{"compound": "F₁₂HgNa₆", "space_group": "R3̄", "method": "r2SCAN", "magnetisation μ_0M [T]": 0.18, "Fermi-level spin polarization [%]": -100}
{"compound": "Co3Ni2", "space_group": "R-3m", "method": "r2SCAN", "magnetisation μ_0M [T]": 1.52, "Fermi-level spin polarization [%]": -70, "observed": "Ni0.4Co0.6 (alloy, fcc, Fm-3m): saturation magnetisation 1.4 T"}
{"compound": "WNiRh6", "space_group": "C2/m", "method": "r2SCAN", "magnetisation μ_0M [T]": 0.078, "Fermi-level spin polarization [%]": -9}
{"compound": "I₆InPbTi", "space_group": "P1", "method": "r2SCAN+U+rVV10", "magnetisation μ_0M [T]": 0.033}
{"compound": "Mn2FeO5", "space_group": "Cmcm", "method": "r2SCAN+U", "magnetisation μ_0M [T]": 0.26, "Fermi-level spin polarization [%]": 100}
{"compound": "CrIrRh₄", "space_group": "Cmmm", "method": "r2SCAN", "magnetisation μ_0M [T]": 0.14, "Fermi-level spin polarization [%]": 28}
{"compound": "Mn₂Na₂Te₆V", "space_group": "C2/m", "method": "r2SCAN+rVV10", "magnetisation μ_0M [T]": 0.35, "Fermi-level spin polarization [%]": 88}
{"compound": "BaCrCuAs2", "space_group": "I-4m2", "method": "r2SCAN", "magnetisation μ_0M [T]": 0.32, "Fermi-level spin polarization [%]": 100}
{"compound": "Co₉Nb₂Sc", "space_group": "R3̄m", "method": "r2SCAN", "magnetisation μ_0M [T]": 1.07, "Fermi-level spin polarization [%]": -43}
{"compound": "Al₁₁Sc₉Zr₄", "space_group": "Cmmm", "method": "r2SCAN", "magnetisation μ_0M [T]": 0.017, "Fermi-level spin polarization [%]": -2}
{"compound": "GeMnNi₆", "space_group": "P4/mmm", "method": "r2SCAN", "magnetisation μ_0M [T]": 0.85, "Fermi-level spin polarization [%]": -32}
{"compound": "Be₂CsF₈V", "space_group": "R3̄", "method": "r2SCAN+U", "magnetisation μ_0M [T]": 0.13}
{"compound": "Fe₄Ti₃Zn", "space_group": "P4/mmm", "method": "r2SCAN", "magnetisation μ_0M [T]": 0.51, "Fermi-level spin polarization [%]": -4}
{"compound": "CdCl₆InV", "space_group": "C2", "method": "r2SCAN+U+rVV10", "magnetisation μ_0M [T]": 0.095}
{"compound": "CrO₁₂V₅", "space_group": "C2", "method": "r2SCAN+U", "magnetisation μ_0M [T]": 0.35}
{"compound": "CuO₈W₂Yb", "space_group": "P2/c", "method": "r2SCAN", "magnetisation μ_0M [T]": 0.080, "Fermi-level spin polarization [%]": -100}
{"compound": "CoMgMn₃O₈", "space_group": "C2/m", "method": "r2SCAN+U", "magnetisation μ_0M [T]": 0.66}
{"compound": "Ti4Fe3Pt", "space_group": "P4/mmm", "method": "r2SCAN", "magnetisation μ_0M [T]": 0.18, "Fermi-level spin polarization [%]": 20}
{"compound": "Am₂Cl₈K", "space_group": "P1̄", "method": "r2SCAN+rVV10", "magnetisation μ_0M [T]": 0.40, "Fermi-level spin polarization [%]": 100}
{"compound": "As₄Ir₃La₂Rh", "space_group": "P4̄m2", "method": "r2SCAN", "magnetisation μ_0M [T]": 0.035, "Fermi-level spin polarization [%]": 11}
{"compound": "CuFe₂La₆", "space_group": "Immm", "method": "r2SCAN", "magnetisation μ_0M [T]": 0.012, "Fermi-level spin polarization [%]": 6}
{"compound": "GaLa₄Rh", "space_group": "C2/c", "method": "r2SCAN", "magnetisation μ_0M [T]": 0.018, "Fermi-level spin polarization [%]": -6}
{"compound": "MnNbSi₂Y₂", "space_group": "P4̄m2", "method": "r2SCAN", "magnetisation μ_0M [T]": 0.33, "Fermi-level spin polarization [%]": 19}
{"compound": "FeGa₂O₆Sn", "space_group": "P1", "method": "r2SCAN+U", "magnetisation μ_0M [T]": 0.44}